Simulation summary

TM gives V₃WSi₂ in Fmm2, orthorhombic a formation energy of -0.49 eV per atom.

LDA predicts that HfZrNiSi₃ in Amm2, orthorhombic has a formation energy of -0.57 eV per atom.

LDA gives In2Al4N3Sb3 in P3m1 (remark: doubtful: it includes the strain energy of another functional's geometry) a formation energy of -0.08 eV per atom.

SevenNet-0 (machine-learned potential) gives TiMo2Sb in P42/mmc a formation energy of -0.28 eV per atom.

PBEsol predicts that Mn₂CoB₂ in Cmmm, orthorhombic has a formation energy of -0.38 eV per atom.

rMS-RPBEl gives MgAuGaSe₃ in Cm, monoclinic (remark: doubtful: it includes the strain energy of another functional's geometry) a formation energy of -0.55 eV per atom.

PBEsol predicts that CaCd2ZnSe4 in R3m has a formation energy of -0.83 eV per atom.

r2SCAN predicts that Cd₃Zn₂SeTe₄ in R3m, rhombohedral has a formation energy of -0.58 eV per atom.

SCAN predicts that Mg₆S₂Te₃Se in P1, triclinic (remark: doubtful: it includes the strain energy of another functional's geometry) has a formation energy of -1.26 eV per atom.

r²SCAN+SOC gives In₃GaN₂Sb₂ in C2/m, monoclinic a formation energy of 0.39 eV per atom.

PET-OMat-S (machine-learned potential) gives Cu₂SiS₃ in Cmc2₁, orthorhombic a formation energy of -0.45 eV per atom.

PBEsol predicts that AgCu₂PTe₄ in I-42m, tetragonal has a formation energy of 0.03 eV per atom.